DFT results

Formula; Case; Functional; Remark; Result
otherwise Cl-terminated Si(001)-(2×1); reaction SiH3CH3(g) → SiH3* + CH3* (dissociative adsorption) at the two atoms of one dimer (bare Si and bare Si), cell area 2.36 nm²; r²SCAN+rVV10; not checked against measurements; "adsorption energy prior to reaction (negative values indicate binding) -0.73 eV; energy of reaction from isolated reactants to product -2.54 eV"
α-cristobalite SiO2(101) with 4.9 single silanols per nm²; "etch step (*O)3TiF + HF(g) → (*O)2TiF2···*OH (HF adding across the Ti-O back bond; Ti in place of the reacting Si atom), 1.63 nm² cell"; r²SCAN+rVV10; not checked against measurements; "pre-reaction adsorption energy (negative = favorable) -0.51 eV; E(product) − E(separated reactants) -0.62 eV; ΔEr for the best of the sites examined (separated reactants to product) -1.00 eV"
Si0.5Ge0.5(100)-(2×1), with one H on each dimer atom; etch step (*Ge)2(*GeH)SiF + HF(g) → (*Ge)(*GeH)SiF2 + *GeH (HF breaking the Si-Ge back bond), at the Si that starts bonded to F at 1.61, Ge at 2.38, Ge at 2.39 and Ge at 2.45 Å, whose 2.39 Å bond breaks, 1.22 nm² cell; r²SCAN+rVV10; "not checked against measurements; one random arrangement of the alloy"; "pre-reaction adsorption energy (negative = favorable) -0.38 eV; E(product) − E(separated reactants) -0.84 eV"